Calculated properties

1. InGa3Te4 (P3m1): PBE+D3(BJ) energy of formation -0.28 eV/atom
2. TiWCP (P-6m2): DFT (PBE) energy of formation -0.65 eV/atom
3. Sc2TiS4Cl2 (I4/mmm): DFT (PBE) energy of formation -1.50 eV/atom
4. TlPbI2Br (P21/m): DFT (PBEsol) energy of formation -0.77 eV/atom
5. Ca3ZnS4 (Pm-3m): SevenNet-0 (machine-learned potential) energy of formation -1.68 eV/atom
6. Nb2CN (Imm2): vdW-DF-cx (remark: doubtful: it includes the strain energy of another functional's geometry) energy of formation -0.86 eV/atom
7. InGaAl2S6 (Cm): DFT (PBEsol) (remark: doubtful: it includes the strain energy of another functional's geometry) energy of formation -0.83 eV/atom
8. Mg2CdZnSe4 (Pm): revPBE (remark: doubtful: it includes the strain energy of another functional's geometry) energy of formation -0.93 eV/atom
9. Hg2AsI (R3m): r2SCAN+rVV10 (remark: doubtful: it includes the strain energy of another functional's geometry) energy of formation -0.16 eV/atom
10. In2Al2P3As (Pm): MACE-MPA-0 (machine-learned potential) energy of formation -0.37 eV/atom
11. MgCdPb2O4 (P4mm): SCAN (remark: doubtful: it includes the strain energy of another functional's geometry) energy of formation -1.47 eV/atom
12. GeSi8C (Imm2): DFT (PBEsol) (remark: doubtful: it includes the strain energy of another functional's geometry) energy of formation 0.18 eV/atom
13. WMo3Ag2Pt2 (Pmm2): DFT (PBE) (remark: doubtful: it includes the strain energy of another functional's geometry) energy of formation 0.16 eV/atom
14. LaGd3S6 (P3m1): DFT (PBE) energy of formation -2.05 eV/atom
15. NaAgH2O2 (Pm): revPBE (remark: doubtful: it includes the strain energy of another functional's geometry) energy of formation -0.75 eV/atom
16. PtCu5 (C2/m): DFT (r2SCAN) (remark: doubtful: it includes the strain energy of another functional's geometry) energy of formation -0.09 eV/atom